W2Mo, (101) film, about 12 Å thick ({310} on the underlying cubic axes), with Ta for the outermost W | r2SCAN meta-GGA | vacuum work function 3.82 eV
NaHgPS4 (space group I-4), (100) surface, 12.7 Å film | HISS (remark: doubtful: the cells may differ in a second way, such as a distortion that only some of them made, so their differences needn't come from the stated change) | CBM depth below vacuum 2.85 eV
Cs2NaMnH6 (space group #164) | DFT (PBEsol) | lowest optical phonon frequency at Γ (imaginary shown as negative) 46.42 cm^-1
CdI2-type nickel dioxide, point defect Na_Ni, site fraction 1/9 | PBEsol+SOC | net magnetic moment of the simulation cell (spin only) 2.997 μ_B | maximum local spin moment 0.326 μ_B | largest absolute orbital contribution to an atom's magnetic moment 0.002 μ_B